Formula & Space group & Case & experiment & Method & Result \\
\hline
strontium tin oxide (SrSnO3) & Imma, No. 74 & +3.6% uniaxial strain along [010], other dimensions held & unstrained SrSnO3 (perovskite, Pnma): optical gap = 4.06 eV & DD-PBE0 & theoretical band gap 3.49 eV \\
WTiCo8Al2 intermetallic & P3m1, No. 156 & - & - & HSE06 hybrid DFT & net spin moment 1.18 μB/atom \\
CdZn5S5Se & P3m1 & - & - & HSE06 hybrid DFT & theoretical Eg (direct) 2.405 eV; hole effective mass mh* harmonically averaged over directions 0.480 m_0 \\
iron silicide (FeSi) & P6_3/mmc, No. 194 & started as wurtzite & FeSi (phase not stated): saturation moment per atom = 0.1 μB (5 K, disordered alloy, per Fe atom, magnetisation measurements) & DFT-LDA & net spin moment 0.47 μB/atom \\